{"formula": "ZnF2(110)", "case": "reaction Zn(CF3COO)2* → Zn vacancy + Zn(CF3COO)2(g) at a top Zn atom (originally bonded to 5 F), 1.65 nm² cell", "xc": "ωB97M-V//r2SCAN+rVV10", "remark": "not checked against measurements; a state may be metastable", "desorption energy of the volatile etch product [eV]": 4.13}